| Crystal | Symmetry | Theory | Bulk modulus B<sub>0</sub> [GPa] |
|---|---|---|---|
| trigonal SnPtS<sub>2</sub>Te<sub>2</sub> | #156 | HSE06+D3(BJ) | 46 |